Simulation summary

Q: What does rev-vdW-DF2 give for the band of the antisymmetric C-H stretch of CH2 bonded to C and N (mixed with the symmetric C-H stretch of CH3 bonded to C; the higher in wavenumber of 2 such; one mode per cell) at the reacting site after the step O-H* + Hf(NEtMe)4 → O-Hf(NEtMe)3* + HNEtMe on (101) surface of α-cristobalite SiO2 with 4.9 Q³ silanols/nm² (cell area 1.6 nm²) (remark: the product may have lower forms)?
A: The mean length of the stretching bonds is 1.104 Å.

Task: estimate the rev-vdW-DF2 result for the band of the Ge-H stretch of GeH2 bonded to two Si (4 modes per cell) at the reacting site before the step H* + H* → H2(g) (with one atom from each of two neighbouring top atoms that aren't dimerised (GeH-H and GeH-H); each site atom also has an outer H) on H-capped (001) face of silicon with 2×1 periodicity (cell area 2.4 nm²).
Answer: mean length of the stretching bonds 1.548 Å

Task: estimate the PBEsol result for the band of the Si-N stretch of NH2 bonded to Si (mixed with the motion of the slab's own bonds; one mode per cell) at the reacting site after the step N-H* + SiMe3(NMe2) → N-SiMe2(NMe2)* + CH4 on β-Si3N4(0001) covered with NH2 (6.0 nm⁻²) and NH (6.0 nm⁻²) (cell area 1.5 nm²) (remark: the product may have lower forms).
Answer: mean length of the stretching bonds 1.723 Å

Task: estimate the r²SCAN+rVV10 result for the band of the O-H stretch of OH bonded to Hf (3 modes per cell) at the reacting site before the step O-H* + HfI4 → O-HfI3* + HI on hydroxylated monoclinic HfO2(-111), with 2.3 terminal OH and 2.3 bridging OH per nm² (1.3 nm² cell).
Answer: mean length of the stretching bonds 0.961 Å and Cartesian force constant between the bond's two atoms (along the bond) 49.7 eV/Å²

Task: estimate the PBEsol result for the band of the O-H stretch of hydrogen-bonded OH2 bonded to Ga (the highest in wavenumber of 5 such; one mode per cell) on GaN(0001) with 0.75 ML OH and 0.25 ML H2O on the top-layer Ga atoms (cell area 1.0 nm²) (remark: the slab has an unscreened polarization field).
Answer: mean length of the stretching bonds 1.025 Å

Q: What does r²SCAN+rVV10 give for the band of the antisymmetric N-H stretch of weakly hydrogen-bonded NH2 bonded to Al (2 modes per cell) at the reacting site before the step N-H* + SiMe3(NMe2) → N-SiMe3* + HNMe2 on NH2/H-terminated AlN(10-10) (one NH2 on each surface Al, one H on each surface N) (cell area 0.9 nm²)?
A: The mean length of the stretching bonds is 1.013 Å and the Cartesian force constant between the bond's two atoms (along the bond) is 41.3 eV/Å².